* monoclinic HfO2, N substituting for O, charge 0, spin 1/2, on the O site with 3 Hf at a mean 2.08 Å, about C1 symmetry, nucleus: O with 3 Hf at 2.03 to 2.15 Å, 2.78 Å from the atom with the most spin: DFT-HSE06 (remark: this charge is never the stable one) ¹⁷O A-tensor eigenvalue of smallest magnitude -6.10 MHz, ¹⁷O A-tensor eigenvalue of intermediate magnitude -6.38 MHz, principal component of A(¹⁷O) with the largest absolute value -22.6 MHz, core spin-polarisation contribution to A_iso(¹⁷O) 4.38 MHz
* unsupported 10-cation-layer slab model of the rutile (P42/mnm) TiO2 (100) surface, bare: r2SCAN+rVV10 (remark: this method missed its lab check) interlayer relaxation between cation layers 1 and 2 relative to the bulk (numbered from the surface with the higher vacuum level) -2.3 %, interlayer relaxation between cation layers 2 and 3 relative to the bulk (numbered from the surface with the higher vacuum level) 1.8 %, interlayer relaxation between cation layers 3 and 4 relative to the bulk (numbered from the surface with the higher vacuum level) -0.8 %, interlayer relaxation between cation layers 4 and 5 relative to the bulk (numbered from the surface with the higher vacuum level) 0.7 %, interlayer relaxation between cation layers 5 and 6 relative to the bulk (numbered from the surface with the higher vacuum level) -0.5 %, interlayer relaxation between cation layers 6 and 7 relative to the bulk (numbered from the surface with the higher vacuum level) 0.7 %
* gas-phase reaction AsCl2(NMe2) → AsCl2 + NMe2: r2SCAN-D4//PBE0-D3(BJ) (remark: not checked against measurements) bond dissociation enthalpy, ΔH_298 228.9 kJ/mol
* amorphous SiN:H network in which H makes up 20% of the atoms (Si44N62H26 cell), reaction Si-N + H2S → Si-SH + H-N of one molecule with one Si-N bond, at one 1.79 Å bond picked for a low transition state, with the attacked Si bonded to 1 H and 3 N, and the leaving N to 1 H and 2 Si at angles of 119° and 126° to the bond: PBE0-D3(BJ) on r2SCAN+rVV10 geometries (remark: the same calculation in r2SCAN+rVV10 missed its lab check on reaction energies; the glass is a bond-switching model; includes a lasting rearrangement of the glass) ΔE_rxn (vs. free molecule + empty glass, negative = favourable) -0.71 eV
* Si(100)-(2×1), with one H on each dimer atom, etch step (*Si)2(*SiH)CH + HCl(g) → (*Si)(*SiH)CH2 + *SiCl (HCl breaking the C-Si back bond; C in place of the reacting Si atom), 1.18 nm² cell: HSE06-D3(BJ)//r2SCAN+rVV10 with a ωB97M-V cluster correction (remark: r2SCAN+rVV10 missed its lab check on barriers) activation energy from the adsorbed state 1.44 eV, transition state energy ETS referenced to the free reactants 1.20 eV, back-reaction barrier 1.59 eV, overall Ea (max. rise from any state to a later state) 1.44 eV
* a free-standing (210) film of 19 cation layers cut from rock salt (Fm-3m) MgO, bare: r2SCAN+rVV10 (remark: not checked against measurements; the k-mesh can miss a band edge) depth of the bulk conduction band minimum below the mean vacuum level of the two faces -0.11 eV
* organosilicate glass (SiCOH) with two methyl groups to three Si (modelled as Si27C18O45H54), one H2O molecule: r2SCAN on r2SCAN+rVV10 geometries (remark: not checked against measurements; the glass is a bond-switching model; in some cells a lower path may be missing, or the top is approximate, as no saddle converged) activation energy for permeation, from the gas phase to the top of the easiest path through the glass (median of 5 cells) -0.01 eV, median migration energy Em of 5 model cells (deepest site to the peak of the lowest-barrier path across the glass) 0.32 eV
* gas-phase reaction e + GeH(SiH3) → Ge(SiH3) + H⁺ + 2e: PBE0-D3(BJ)//ωB97X-D3(BJ) (remark: not checked against measurements) thermochemical reaction threshold ΔE(0 K) 16.42 eV